DFT results

1. Ir₈Rh [I4/mmm, no. 139]: r²SCAN+SOC calculated band gap 0.00 eV
2. TlO₃Cl [R3m, no. 160]: DFT (LDA) calculated band gap 3.77 eV